Computed values

Within DFT-PBE, FeAl2 in I4/mmm (at the lattice parameters of RuAl2) is found to have a min. optical phonon freq. at Γ (imag. as negative) of 223.5 cm⁻¹.

Within PET-MAD-S 1.6+D3(BJ) (machine-learned potential), Sc3InN4 in Cmmm is found to have a min. optical phonon freq. at Γ (imag. as negative) of 152.8 cm⁻¹.

titanium monosulfide in P63/mmc (biaxial ε∥ = +2.25%, (0001) plane) was studied in DFT-PBE, where its min. optical phonon freq. at Γ (imag. as negative) equals 232.5 cm⁻¹.

Within DFT-PBE, AgAlSSe in R3m is found to have a min. optical phonon freq. at Γ (imag. as negative) of 48.36 cm⁻¹.

Within MACE-MPA-0+D3(BJ) (machine-learned potential), CdZnSSe in P3m1 (at a pressure of 4 GPa) is found to have a min. optical phonon freq. at Γ (imag. as negative) of 39.60 cm⁻¹.

LiBiCl6 in R-3 (-1% uniaxial strain parallel to [0001]) was studied in DFT-PBEsol, where its min. optical phonon freq. at Γ (imag. as negative) equals 67.50 cm⁻¹.

Within DFT-PBEsol, Al2PAs in P3m1 is found to have a min. optical phonon freq. at Γ (imag. as negative) of 82.58 cm⁻¹, an orientationally averaged electronic relative permittivity εr,∞ of 8.952 and a zero-frequency electronic refractive index (directional average) of 2.992.

Within DFT-PBE, Hg2SeTe in P-4m2 (-4.5% uniaxial strain parallel to [001]) is found to have a min. optical phonon freq. at Γ (imag. as negative) of 18.30 cm⁻¹.

CrB-type YbSi in Cmcm was studied in DFT (r2SCAN), where its min. optical phonon freq. at Γ (imag. as negative) equals 92.36 cm⁻¹.

Within PET-OMat-S (machine-learned potential), ScInN2 in R-3m (biaxial ε∥ = +3%, (11-20) plane) is found to have a min. optical phonon freq. at Γ (imag. as negative) of 95.32 cm⁻¹.

Within PET-OMAD-S (machine-learned potential), InGaAlAs3 in Imm2 is found to have a min. optical phonon freq. at Γ (imag. as negative) of 53.14 cm⁻¹.

Within GFN1-xTB (tight binding), Ge3C in P-4m2 is found to have a min. optical phonon freq. at Γ (imag. as negative) of 47.05 cm⁻¹.